Computed values

We ran r2SCAN on V_W (q = 0) (site 2 of 7) in TaW7N8 (Pm) (periodic cell with 32 atoms) and found that its mean outward relaxation of the nearest neighbours around the defect is 0.052 Å and its max. displacement of host atoms is 0.152 Å.
We ran r2SCAN on V_Al (q = 0) in elpasolite dipotassium sodium aluminum hexafluoride (periodic cell with 40 atoms) and found that its mean outward relaxation of the nearest neighbours around the defect is 0.009 Å and its max. displacement of host atoms is 0.424 Å.
When Hf_Zr (q = 0) in ordered Hf0.5Zr0.5O2 (P-4m2) (periodic cell with 24 atoms) is calculated with r2SCAN, the mean outward relaxation of the nearest neighbours around the defect is -0.023 Å and the max. displacement of host atoms is 0.024 Å.
When a neutral I-on-Ag antisite (6-fold site) in Ag5O6I (R-3c) (24-atom cell) is calculated with PBEsol, the mean outward relaxation of the nearest neighbours around the defect is -0.002 Å and the max. displacement of host atoms is 0.436 Å.